Calculated properties

Crystal  Space group  Case  Functional  Result
monoclinic Al3Ga3P5As  #3  -  DFT-HSE06  theoretical maximum bandgap in the neighbourhood of the Fermi energy 2.146 eV; theoretical energy separation between the highest filled and lowest empty states 2.146 eV
ZrSe2  Fd-3m  -  DFT-PBEsol  formation enthalpy -1.34 eV/atom
Hf2Se3  C2/c  (010) surface, 5.6 Å film  DFT-PBEsol  E_vac − E_F 3.97 eV
monoclinic MoReTiS3Se3  #8  -  r2SCAN+D3(BJ)  formation enthalpy -0.94 eV/atom